At the r²SCAN+rVV10 level, rutile TiO₂ with 1 Ti replaced by Al and 1 O by F in a supercell of 8 formula units (lowest arrangement found, (001) film at +2% biaxial strain, space group Cm, the ideal rutile cell's axes a ≤ b) (remark: this method missed its lab check; the cell is polar, so this may be a frozen ferroelectric's response; r2SCAN+rVV10 missed a lab check of how strain shifts anatase's soft mode; undoped rutile TiO2 comes out much too soft) shows a wavenumber of the soft transverse optical phonon polarised along a of 86 cm-1, a soft-mode frequency (E ∥ b) of 86 cm-1, an ω_soft (E ∥ c) of 100 cm-1, a fraction of the a-axis ionic permittivity due to the soft mode of 0.16, a b-axis soft-mode contribution normalized to the b-axis ionic dielectric constant of 0.16 and a Δε_soft/ε_ion along c of 0.39.
According to r²SCAN+rVV10, a C atom (in C3H5O; bonded to 3 H and C) of reacted EtCOOH (split into C3H5O (on Ni and Si) and OH (on Si)) on clean (010) face of orthorhombic NiSi (Pnma, shortest axis b) (coverage 0.89 per nm²) (remark: the thin slab distorts; the surface is metastable, as it has a lower form; other products may be lower) has a C–H bond length of 1.09 Å, a d(C–C) of 1.53 Å and a height relative to the topmost heavy atom of the surface before adsorption of 3.8 Å.
According to optB88-vdW//rev-vdW-DF2, the bond scission of adsorbed CH₃ that gives CH₂* and H* on molybdenum (321) (remark: the same calculation in rev-vdW-DF2 missed its lab check) has an Ea from the adsorbed reactant of 0.82 eV.
According to rev-vdW-DF2//r²SCAN+rVV10, the reaction PH3(g) → PH2* + H* (dissociative adsorption) at the two atoms of one dimer (bare Si and bare Si) on clean Si(001)-2×1, with one C atom just under the site (2.36 nm² cell) (remark: r2SCAN+rVV10 missed its lab check on barriers) has a relative energy of the transition state (zero = separated reactants) of -0.40 eV and a reverse barrier of 1.93 eV.